Calculations on the (0 0 1) face of Ta2VC3 (tantalum vanadium carbide) (No. 71) (slab thickness = 4.6 Å) with LDA yield a work function of 4.50 eV.